C13H16N6O (P-1) / r2SCAN+rVV10 shifted to the HSE06 gap / refractive index at 589 nm (at 47° from a) 1.61 / refractive index at 589 nm (at 48° from b) 1.87 / refractive index at 589 nm (at 41° from c) 1.95
C8H7NO2S (P2_1/c) / r2SCAN+rVV10 shifted to the HSE06 gap / refractive index at 589 nm (at 23° from c) 1.67 / refractive index at 589 nm (at 20° from a) 1.86 / refractive index at 589 nm (along b) 1.90